GGA-PBEsol predicts that AlB₄P₅ (Imm2, #44) has a formation energy per atom of -0.32 eV/atom.

revTPSS predicts that ZrTi₃Si₃Ge (Pm, #6) (remark: doubtful: it includes the strain energy of another functional's geometry) has a formation energy per atom of -0.88 eV/atom.

Experimentally, C2HgN2S2 (C2/m) has a formation enthalpy of 200.8 kJ/mol (298.15 K). rev-vdW-DF2 gives C₂HgN₂S₂ (Cmce, #64) a formation energy per atom of 0.59 eV/atom.

OFR2 gives GaTaO4 (C2/m) (remark: doubtful: it includes the strain energy of another functional's geometry) a formation energy per atom of -2.51 eV/atom.

GGA-PBEsol predicts that MnIr₃Al₂ (P4/mmm, #123) (remark: not the ground state) has a formation energy per atom of -0.66 eV/atom.

r2SCAN meta-GGA predicts that BaPdLiGa (R3m, #160) has a formation energy per atom of -0.53 eV/atom.

GGA-PBEsol gives Ru₄CoPtAl₆ (P4/mmm, #123) a formation energy per atom of -0.72 eV/atom.

vdW-DF2 predicts that IrPTe (P2₁/c, #14) (remark: doubtful: it includes the strain energy of another functional's geometry) has a formation energy per atom of -0.20 eV/atom.

HSE06+D3(BJ) predicts that C6H8Cl4Hg2N2 (P-1) has a formation energy per atom of -0.29 eV/atom.

GGA-PBEsol gives TiPtO₄ (P2/m, #10) a formation energy per atom of -1.86 eV/atom.

GGA-PBEsol predicts that Zr₂FeIr₂CoGa₂ (P4̄m2, #115) has a formation energy per atom of -0.57 eV/atom.

GGA-PBEsol predicts that PtCu₆Pb (P6̄m2, #187) has a formation energy per atom of 0.05 eV/atom.

r2SCAN+D3(BJ) gives AuGaSeTe (P6̄m2, #187) a formation energy per atom of -0.11 eV/atom.

MACE-MPA-0 (machine-learned potential) gives SrAlBr₆ (Fm3̄m, #225) a formation energy per atom of -1.32 eV/atom.

HSE06 hybrid DFT gives Pt₄GeS₅ (R3̄m, #166) a formation energy per atom of -0.01 eV/atom.

SevenNet-l3i5 (machine-learned potential) predicts that Ag2Li2RhO4 (C2/m) has a formation energy per atom of -0.83 eV/atom.

MACE-MPA-0 (machine-learned potential) gives Ru₃RhCo₆ (P3m1, #156) a formation energy per atom of 0.12 eV/atom.

r2SCAN meta-GGA predicts that ZrAgAl (P6̄2m, #189) has a formation energy per atom of -0.27 eV/atom.

r2SCAN+rVV10 predicts that NbMn₂Te₆ (C2/m, #12) (remark: doubtful: it relaxed to a cell whose proportions differ from the given one's by over 8%) has a formation energy per atom of -0.42 eV/atom.

r2SCAN meta-GGA gives KHf₂PbO₆ (C2/c, #15) a formation energy per atom of -2.74 eV/atom.

HSE06 hybrid DFT predicts that Sr₂Bi₂O₂Se₃ (C2/m, #12) has a formation energy per atom of -1.59 eV/atom.

MS0 gives Al₂B₃N₃P₂ (R3m, #160) (remark: doubtful: it includes the strain energy of another functional's geometry) a formation energy per atom of -0.42 eV/atom.

r2SCAN+D3(BJ) gives CaAgTeI (R3̄m, #166) a formation energy per atom of -1.29 eV/atom.

r2SCAN meta-GGA predicts that Ga₆SbN₂As₅ (Cm, #8) has a formation energy per atom of -0.14 eV/atom.

optB86b-vdW gives HfW3N2 (P4mm) (remark: doubtful: it includes the strain energy of another functional's geometry) a formation energy per atom of -0.72 eV/atom.

GGA-PBEsol predicts that Rb₂PdH₆ (Fm3̄m, #225) has a formation energy per atom of -0.28 eV/atom.

SevenNet-l3i5 (machine-learned potential) gives MnPd₂PtNi₄ (P4/mmm, #123) a formation energy per atom of -0.05 eV/atom.

HSE06 hybrid DFT gives Hf₂RuPdBi₂ (I4̄2d, #122) a formation energy per atom of -0.65 eV/atom.

r2SCAN+D3(BJ) gives CuReO₄ (I4₁cd, #110) a formation energy per atom of -1.42 eV/atom.

MACE-MPA-0 (machine-learned potential) gives AgAl₄ (R3̄m, #166) a formation energy per atom of -0.02 eV/atom.

MACE-MPA-0 (machine-learned potential) predicts that Hf3NbMn4 (Pmmm) has a formation energy per atom of -0.19 eV/atom.

MS0 predicts that NbMoSnC (P3̄m1, #164) has a formation energy per atom of -0.19 eV/atom.